- V_O near the Si₄O₅N₂/Si(001) interface, 4.7 Å into the amorphous Si4O5N2 from interface 1, total charge 0, reaction: among the atoms of Si-Si + HF, a step that breaks F-H and forms Si-H and Si-F: r2SCAN+rVV10 (remark: one path at one site in one model; may include a change elsewhere in the stack; the products have a lower arrangement; not checked against measurements) energy of the final state relative to the neutral site alone and HF in the gas -3.93 eV